barium indium oxide (Ba₈In₆O₁₇) (C2/m) by r2SCAN meta-GGA → formation energy -2.3 eV per atom
Ga2SiO4 (P63), no spin by r2SCAN meta-GGA → formation energy -2.1 eV per atom
β-GaAlO₃ by r2SCAN meta-GGA → formation energy -2.7 eV per atom
Pu₃Co intermetallic (Cmcm) by r2SCAN meta-GGA → formation energy 0.0 eV per atom
cerium titanium germanide (CeTiGe) (I4/mmm) by r2SCAN meta-GGA → formation energy -0.7 eV per atom
Ba3MgO (Pm-3m) by r2SCAN meta-GGA → formation energy -1.1 eV per atom
calcium titanium tungsten oxide (Ca₂TiWO₆) (P2₁/c) by r2SCANh → formation energy -3.0 eV per atom
uranium manganese silicide (UMn₂Si₂) (I4/mmm) by r2SCAN meta-GGA → formation energy -0.5 eV per atom
scandium iridium arsenide (ScIrAs) (P6̄2m) by r2SCAN meta-GGA → formation energy -1.1 eV per atom
lead selenide (Pb₂Se₅) (P1) by r2SCAN+rVV10 → formation energy -0.3 eV per atom
NH₄SnBr₃ (Pna2₁), nonmagnetic calculation by r2SCAN+rVV10 → formation energy -0.7 eV per atom
MnPS₃ (C2/m) by r2SCAN+rVV10 → formation energy -0.7 eV per atom